DFT results

With PBEsol, we obtain for the band of the bend of CH bonded to two C and Hf (mixed with the C-C stretch of CH bonded to two C and Hf; C-C stretch of CH3 bonded to C; the highest in wavenumber of 5 such; one mode per cell) at the reacting site after the step N-H* + Hf(MeCp)2Me(OMe) → N-Hf(MeCp)2(OMe)* + CH4 on β-Si3N4(0001) functionalized with NH2 at 6.0/nm² and NH at 6.0/nm² (supercell cross-section 1.5 nm²) (remark: such values missed their lab check in r2SCAN+rVV10; the product may have lower forms) a harmonic wavenumber of 1505 cm-1.